Computed values

We ran LAK with a full core hole on r2SCAN geometries on an O atom (neighbours Zn at 1.88 Å (which has 3 O), Zn at 2.00 Å (4 O), Zn at 2.03 Å (4 O), Zn at 2.06 Å (5 O)) in low-density a-InGaZnO4 (ρ = 5.24 g/cm³) (non-defective cell, melt-quench realization 5, spectrum broadened by 1 eV, photon energies calibrated using the experimental ZnO peak) (remark: such values missed their lab check; a learned potential made the glass) and found that its onset of the O K-edge absorption (where the cross-section reaches 0.25 Mb) is 531.54 eV, its centroid of the O K-edge absorption (over 528 to 548 eV) is 538.43 eV, its peak energy of the O K-edge absorption (1st of 4 peaks) is 534.3 eV, its peak energy of the O K-edge absorption (2nd of 4 peaks) is 537.3 eV, its peak energy of the O K-edge absorption (3rd of 4 peaks) is 539.1 eV and its peak energy of the O K-edge absorption (4th of 4 peaks) is 543.9 eV.